r2SCAN+rVV10 run on Bi4Sc3Ca2 (P21/c) finished: worst-axis ρ_0λ = 101 ×10⁻¹⁶ Ω m², transport spin polarization = 91 %
DFT (r2SCAN) run on RuHfB4 (Cmmm) finished: worst-axis ρ_0λ = 19.6 ×10⁻¹⁶ Ω m²
DFT (r2SCAN) run on SnRh4Sr2Sb3 (P-4m2) finished: worst-axis ρ_0λ = 32.9 ×10⁻¹⁶ Ω m², transport spin polarization = 11 %
DFT (r2SCAN) run on Ir3RhLa2Sb4 (P-4m2) finished: worst-axis ρ_0λ = 38.1 ×10⁻¹⁶ Ω m²
DFT (r2SCAN) run on AlRh6Mg5 (Immm) finished: worst-axis ρ_0λ = 9.67 ×10⁻¹⁶ Ω m²
DFT (r2SCAN) run on Ru2CaGe2 (Fddd) finished: worst-axis ρ_0λ = 122 ×10⁻¹⁶ Ω m²
r2SCAN+rVV10 run on Bi4GaBa4 (P42/nmc) finished: worst-axis ρ_0λ = 52.5 ×10⁻¹⁶ Ω m²
DFT (r2SCAN) run on ZrYP2 (P4/mmm) finished: worst-axis ρ_0λ = 16.2 ×10⁻¹⁶ Ω m²
DFT (r2SCAN) run on AlCo4Sc5 (P4/mmm) finished: worst-axis ρ_0λ = 316 ×10⁻¹⁶ Ω m²
DFT (r2SCAN) run on Ca4GaP (P4/mmm) finished: worst-axis ρ_0λ = 127 ×10⁻¹⁶ Ω m²
DFT (r2SCAN) run on AlGaNi2Fe2Mn2 (P-4m2) finished: worst-axis ρ_0λ = 13.7 ×10⁻¹⁶ Ω m², transport spin polarization = 14 %
r2SCAN+U run on Mn8PoO16 (P-1) finished: worst-axis ρ_0λ = 172 ×10⁻¹⁶ Ω m², transport spin polarization = 100 %
DFT (r2SCAN) run on Sn3InAg4Ca2 (P-4m2) finished: worst-axis ρ_0λ = 22.6 ×10⁻¹⁶ Ω m²
DFT (r2SCAN) run on Zn3Ir2MgSi2 (P3m1) finished: worst-axis ρ_0λ = 179 ×10⁻¹⁶ Ω m²
r2SCAN+rVV10 run on NbTaCTe2 (P3m1) finished: worst-axis ρ_0λ = 200 ×10⁻¹⁶ Ω m²
DFT (r2SCAN) run on Cu2NiSnS4 (P1) finished: worst-axis ρ_0λ = 700 ×10⁻¹⁶ Ω m²